Computed values

r2SCAN molecular dynamics run on HfO2, O recoil, monoclinic P2_1/c baddeleyite structure with a < b < c and β = 99°, CN = 4 (Hf), 192-atom cell, 0 K, knock-on direction [1 0.58 -0.25], 31° off aiming at a bonded neighbour, line of flight 1.0 Å from the O atom 2.8 Å in front finished: highest kinetic energy reached by any atom except the primary knock-on atom after a recoil of 35.7 eV = 2.4 eV
r2SCAN molecular dynamics run on CSi (P6_3mc), C recoil, polytype 4H, PKA site: one of the inequivalent sites, coordination: 4 Si, cell: 192 atoms, 0 K, recoil angle: ~3° to [000-1] and 3° to a bonded neighbor's direction, impact parameter: 0.1 Å to Si at 1.9 Å along the recoil axis finished: highest kinetic energy reached by any atom except the primary knock-on atom after a recoil of 35.7 eV = 21.6 eV, highest kinetic energy reached by any atom except the primary knock-on atom after a recoil of 42.8 eV = 26.7 eV, highest kinetic energy reached by any atom except the primary knock-on atom after a recoil of 51.4 eV = 33.1 eV, highest kinetic energy reached by any atom except the primary knock-on atom after a recoil of 61.6 eV = 40.5 eV, highest kinetic energy reached by any atom except the primary knock-on atom after a recoil of 74 eV = 49.9 eV, highest kinetic energy reached by any atom except the primary knock-on atom after a recoil of 88.7 eV = 61.0 eV
r2SCAN molecular dynamics run on GaInO4Zn, O recoil, layered Ga/Zn-ordered structure (b < a < c), 1 Ga + 3 In bonded neighbours, 182-atom box, T = 0 K, kick [-1 0.49 -0.37], 60° off the nearest bond direction, miss distance 0.8 Å to the Zn atom 3.7 Å ahead finished: highest kinetic energy reached by any atom except the primary knock-on atom after a recoil of 11.9 eV = 1.6 eV, highest kinetic energy reached by any atom except the primary knock-on atom after a recoil of 14.3 eV = 1.5 eV, highest kinetic energy reached by any atom except the primary knock-on atom after a recoil of 17.2 eV = 3.8 eV, highest kinetic energy reached by any atom except the primary knock-on atom after a recoil of 18.8 eV = 4.6 eV